Computed values

When a short-circuited capacitor of tetragonal P4mm BaTiO3(001) with VN(001) electrodes (16 cation planes thick, ending in TiO2 below and BaO above, rock-salt VN strained to fit the film, abrupt single-domain model, polarized toward the top interface, planes counted from the interface that the polarization points away from) is calculated with r2SCAN+rVV10 (remark: not checked against measurements), the out-of-plane component of the cation–anion relative polar displacement for cation layer 13 is 0.14 Å, the out-of-plane component of the cation–anion relative polar displacement for cation layer 14 is 0.12 Å, the out-of-plane component of the cation–anion relative polar displacement for cation layer 15 is 0.13 Å and the out-of-plane component of the cation–anion relative polar displacement for cation layer 16 is 0.13 Å. When a tetragonal PbZr0.5Ti0.5O3(001) thin film (space group P4mm) with rhodium (001) top and bottom electrodes shorted together (17 cation planes thick, ending in (Zr,Ti)O2, ordered alloy, fcc Rh strained to fit the film, abrupt single-domain model, planes counted from the interface that the polarization points away from) is calculated with r2SCAN+rVV10 (remark: not checked against measurements; the electrode is strained by up to 6.0%), the out-of-plane component of the cation–anion relative polar displacement for cation layer 13 is 0.33 Å, the out-of-plane component of the cation–anion relative polar displacement for cation layer 14 is 0.43 Å, the out-of-plane component of the cation–anion relative polar displacement for cation layer 15 is 0.33 Å, the out-of-plane component of the cation–anion relative polar displacement for cation layer 16 is 0.35 Å and the out-of-plane component of the cation–anion relative polar displacement for cation layer 17 is 0.34 Å.